Computed values

ordered Zr0.75Ti0.25Se2 (space group P-43m, #215) / hybrid DFT (HSE06) (remark: doubtful) / hole mass (harmonic mean over directions) 0.538 m_e
Sc2O2Se (space group P-3m1, #164) / DFT (r2SCAN) / hole mass (harmonic mean over directions) 0.482 m_e
C6H6O7 (space group P212121, #19), external pressure of 1.5 GPa / r2SCAN+rVV10 (remark: doubtful) / hole mass (harmonic mean over directions) 7.617 m_e
RbAlP (space group C2/m, #12), -0.8% [010] uniaxial strain / DFT (PBEsol) / hole mass (harmonic mean over directions) 0.479 m_e / energy relative to the unstrained cell 0.370 meV/atom / uniaxial stress, positive in tension -0.530 GPa
Na2BaMnP2O8 (space group P-3m1) / DFT (PBEsol) (remark: doubtful) / hole mass (harmonic mean over directions) 3.527 m_e
C14H12O8S4 (space group P-1), +3.6% uniaxial strain along [100] / HSE06+D3(BJ) (remark: doubtful) / hole mass (harmonic mean over directions) 2.254 m_e
MgCd2Zn3Te6 (space group P3m1, #156) / r2SCAN+D3(BJ) / hole mass (harmonic mean over directions) 0.312 m_e
SbN2F5 (space group Immm, #71) / r2SCAN+D3(BJ) (remark: doubtful) / hole mass (harmonic mean over directions) 5.139 m_e
Ta2O5 (space group C2/m), -0.75% biaxial strain in the (010) plane / LAK / hole mass (harmonic mean over directions) 1.319 m_e
Cu4I3Cl (space group P-43m), -1.5% biaxial strain in the (001) plane, other dimensions held / optB88-vdW / hole mass (harmonic mean over directions) 0.475 m_e
Ca4ZnO5 (space group I4, #79) / DFT (r2SCAN) (remark: doubtful) / hole mass (harmonic mean over directions) 2.457 m_e
ordered PbS0.25Te0.75 (space group R-3m, #166), +1.5% (0001) biaxial strain / DFT (PBEsol) (remark: doubtful) / hole mass (harmonic mean over directions) 0.114 m_e
orthorhombic Bi2Se3 (space group Pnma), +1.5% uniaxial strain along [010] / DFT (r2SCAN) / hole mass (harmonic mean over directions) 0.549 m_e / energy relative to the unstrained cell 1.208 meV/atom / uniaxial stress, positive in tension 0.878 GPa; vs measured: unstrained Bi2Se3 (R-3m): hole mass = 0.12 m_e
LaYSn2Sb2O12 (space group P31m, #157), +2.25% (0001) biaxial strain / DFT (PBEsol) (remark: doubtful) / hole mass (harmonic mean over directions) 3.703 m_e
Be3HgZn3Se7 (space group R3m) / DFT (PBEsol) / hole mass (harmonic mean over directions) 0.424 m_e
Li2CuAsS4 (space group I-42m, #121) / DFT (PBEsol) (remark: doubtful) / hole mass (harmonic mean over directions) 0.868 m_e
Sr2AlNbO6 (strontium aluminum niobate) (space group Fm-3m, #225), +1.2% [111] uniaxial strain / DFT (r2SCAN) (remark: doubtful) / hole mass (harmonic mean over directions) 1.173 m_e
ordered GaTeCl0.5Br0.5 (space group Cm, #8), using the Al2Te2ClBr cell parameters / r2SCAN+rVV10+SOC / hole mass (harmonic mean over directions) 0.438 m_e
Ba2ZnSO6 (space group R-3m, #166) / DFT (PBEsol) (remark: doubtful) / hole mass (harmonic mean over directions) 2.204 m_e
Ca4MgTe5 (space group R-3m, #166) / DFT (PBEsol) / hole mass (harmonic mean over directions) 0.339 m_e
Mg2GeSn3O6 (space group Cm) / MGGAC / hole mass (harmonic mean over directions) 1.381 m_e
Tl2PbBr4 (space group C2/m), -1.2% uniaxial strain along [100] / DFT (r2SCAN) / hole mass (harmonic mean over directions) 0.463 m_e
C3NH5Cl, sheet / hybrid DFT (HSE06) (remark: doubtful: two programs disagree under PBEsol) / hole mass (harmonic mean over directions) 2.722 m_e
ordered HfGe0.5Si0.5O4 (space group I-4, #82), +1.5% (001) biaxial strain / DFT (r2SCAN) (remark: doubtful) / hole mass (harmonic mean over directions) 1.576 m_e / energy relative to the unstrained cell 6.596 meV/atom